## Pd₃Te₈ [No. 148]
SCAN results
remark: doubtful: it includes the strain energy of another functional's geometry
energy of formation: -0.3 eV per atom

## ordered CdS₀.₈Se₀.₂ [No. 87], +2% strain along the [001] axis, no transverse cell relaxation
r²SCAN results
calculated smallest direct gap: 0.802 eV

## FeRhTi₄ [No. 123], -1.5% strain along the [110] axis, no transverse cell relaxation
LDA results
density of states within about 0.2 eV of the Fermi level: 0.849 states/eV per atom

## Ag₃Cu₂Gd₆Zn [No. 107]
PBEsol results
remark: without LO-TO splitting
top optical phonon: 128 cm⁻¹

## Co₇Fe [No. 187]
MEAM (force field) results
remark: without LO-TO splitting
top optical phonon: 305 cm⁻¹

## Sc6Si2BC [C2/m]
TM results
remark: doubtful: it includes the strain energy of another functional's geometry
energy of formation: -0.6 eV per atom

## Fe3Pd4 [R3]
PBEsol results
density of states within about 0.2 eV of the Fermi level: 0.893 states/eV per atom
spin polarisation near the Fermi level: -68.58 %
largest spin moment on one atom: 2.997 μB

## CrRu₈ [No. 139]
r²SCAN results
density: 11.84 g/cm³
mean distance to the nearest neighbour: 2.645 Å
lattice constant a: 8.004 Å
lattice constant c: 3.767 Å
mean distance from the Ru site to its 12 nearest neighbours: 2.668 Å

## PdPt2Si4 [R-3m], -1.6% biaxial strain in the (0001) plane
PBEsol+DMFT results
largest lasting moment of a d shell in the paramagnet: 0.000 μB
largest instantaneous moment of a d shell: 0.771 μB
mass enhancement of the quasiparticles: 1.005

## PSb₂Sc₄Se [No. 123]
HISS results
bulk modulus: 85 GPa

## Cu₅Ir₄Ni [No. 156]
MACE-MPA-0 (machine-learned potential) results
shear modulus (Hill average): 85.04 GPa
Young's modulus (Hill average): 225.7 GPa
elastic constant C11: 387.5 GPa
elastic constant C12: 194.2 GPa
elastic constant C13: 123.2 GPa
elastic constant C33: 323.1 GPa

## BaCaHSb [No. 186]
optB88-vdW results
elastic constant C33: 33.62 GPa
elastic constant C44: 19.22 GPa
Poisson's ratio (Hill average): 0.289
longitudinal speed of sound in a polycrystal: 3.512 km/s
transverse speed of sound in a polycrystal: 1.912 km/s
elastic Debye temperature: 199.1 K

## CuPt₅ [No. 123]
PBEsol results
volume: 14 Å³ per atom

## In2CoNiSn2 [R3m], -0.8% biaxial strain in the (11-20) plane
r²SCAN results
lattice constant a: 4.331 Å
lattice constant c: 21.17 Å
density: 8.405 g/cm³
mean distance to the nearest neighbour: 2.637 Å
shortest distance from Ni to its first shell of neighbours: 2.654 Å
longest distance from Ni to its first shell of neighbours: 2.675 Å

## NaBrF2 [R-3m], at 15 GPa
SCAN+rVV10 results
hole mass (harmonic mean over directions): 0.776 m_e

## keatite (silicon(IV) oxide), applied [001]–[110] shear of +2.4%
PET-OMat-S (machine-learned potential) results
energy relative to the unstrained cell: 0.734 meV/atom
shear stress: 0.724 GPa